Ta4WCr [P4/mmm], neutral vacant chromium site (Va_Cr), 24-atom cell, from the pure elements; r²SCAN; defect formation enthalpy ΔH_f: 2.2 eV
GeBi4Te7 [P-3m1], mercury-for-bismuth substitution (Hg_Bi) (site 1 of 2), 1 in 12; HSE06; computed energy gap between occupied and unoccupied states: 0.000 eV
InAlPSb [Cc]; r²SCAN; atomic volume: 27 A^3/atom
CoPd2 [Immm]; BEEF-vdW; magnetic moment per atom: 0.9 μB/atom
Ta3W4 [I4/mmm], neutral vacant tantalum site (Va_Ta) (8-fold site), 35-atom cell; HSE06; density of states N(E) averaged over approximately E_F ± 0.4 eV: 0.569 states/eV per atom
aluminum telluride [Cc], (010) surface, 12.7 Å film; HSE06; E_vac − E_CBM: 3.8 eV
La2PdZn [P2_1/m], (100) surface, 11.1 Å film; r²SCAN; average nearest-neighbour interatomic distance: 2.875 Å; separation of the film's two opposite outermost atomic planes: 8.565 Å; shortest interatomic distance d_min: 2.791 Å
Zr4FeNi [I422]; r²SCAN; density of states N(E) averaged over approximately E_F ± 0.4 eV: 1.032 states/eV per atom